Calculated properties

Calculations on the etch step (*Ge)(*GeH)2Ge(NH2) + HF(g) → (*Ge)(*GeH)GeF(NH2) + *GeH2 (HF breaking the Ge-Ge chain bond) on H-terminated Ge(110) (one H per surface Ge atom) (supercell cross-section 1.36 nm²) with r2SCAN+rVV10 yield a Ge-F distance at the transition state (a bond that the reaction forms) of 2.09 Å, a Ge-H distance at the transition state (a bond that the reaction forms) of 1.68 Å, a scissile F–H bond length in the transition structure of 1.38 Å, a scissile Ge–Ge bond length in the transition-state geometry of 3.01 Å and a TS imag. freq. (lower limit) of 642 cm^-1.
With DD-r2SCAN, we obtain for C on Si's site next to interstitial F in 4H-SiC (space group P63mc) (on the hexagonal site of Si, net spin 0 μB at charge +1 and 1 μB at charge 0) (remark: one charge is never the lowest (negative U)) an E(+1/0) - E<sub>VBM</sub> of 1.92 eV and an E<sub>CBM</sub> - E(+1/0) of 1.58 eV.
Calculations on an O atom (bonded to 1 In, 2 Ga and 1 Zn; 2.79 Å from the defect) at an O vacancy (charge +2; the missing O was bonded to 1 In and 2 Ga; nearest metals Ga at 2.3 Å, Ga at 2.4 Å, In at 2.6 Å, Zn at 2.8 Å and Ga at 3.1 Å) in In-Ga-Zn oxide (amorphous, 2:3:1 metal atomic ratio) with r2SCAN meta-GGA (remark: such values missed their lab check; a learned potential made the glass; includes a lasting rearrangement of the glass) yield an electric quadrupole coupling constant C_Q of the O-17 nucleus of -1.96 MHz and a quadrupolar asymmetry of 0.77.
With r2SCAN meta-GGA, we obtain for a Mg substitutional on Al next to a Si substitutional on Al in α-aluminium oxide (most favourable atomic arrangement for each defect charge) (remark: the pair may not be bound; its two charges lie on unlike sites or axes; not checked against measurements) an E(0/-2) - E<sub>VBM</sub> of 6.57 eV, a d(E<sub>T</sub> − E<sub>V</sub>)/dp, 0/-2 level of 40 meV/GPa and a pressure dependence of the (0/-2) level depth below E<sub>C</sub>, d(E<sub>C</sub> − E<sub>T</sub>)/dP of 9 meV/GPa.
With DD-PBE0 on HSE06 geometries, we obtain for a Pd substitutional on Hf in monoclinic hafnium dioxide (space group #14) (charge +2, spin 1, about C1 symmetry, nucleus: Pd with 6 O at 1.94 to 2.10 Å, part of the defect, 2.0 Å from the atom with the most spin) (remark: transition-metal guests' couplings missed their lab check; the orbital term is left out, and may be large) an anisotropic hyperfine parameter b for ¹⁰⁵Pd (A∥ = a + 2b) of 2.17 MHz.
Calculations on an ordered monolayer of the thiol C12H26S (R-SH → RS* + ½ H2, R = dodecyl) on clean aluminum (111) surface with rev-vdW-DF2 (remark: this kind of calculation missed its lab check) yield a molecular areal density of lowest energy per molecule (candidates 3.63, 4.15 and 4.84) of 3.63 molecules/nm².
With HSE06-D3(BJ)//r2SCAN+rVV10 with a CCSD(T) cluster correction, we obtain for the etch step (*Si)3Si(OH) + HF(g) + H2O(g) → (*Si)3SiF + H2O(g) + H2O(g) (HF replacing OH, with H2O as the proton's relay) on Si(111), with one OH on each top Si atom (1.15 nm² cell) (remark: not checked against measurements) a co-adsorption energy of the two reactant molecules (negative if bound) of -1.47 eV, a ΣE(isolated products) − ΣE(isolated reactants) of -0.28 eV, an energy of the adsorbed products relative to the separated reactants of -1.36 eV and a ΔE for desorbing both volatile reaction products of 1.07 eV.
With optB88-vdW//rev-vdW-DF2, we obtain for the reaction H2O2* → OOH* + H* on Mo(110) precovered with 2.3 (EtCp) per nm² (1.75 nm² cell) (remark: the same calculation in rev-vdW-DF2 missed its lab check on clean surfaces' barriers; any barrier to entering the layer is left out; only an estimate, as no saddle converged; the top lies below the separated reactants or products) an apparent activation barrier, referenced to the gas-phase reactant of -0.59 eV.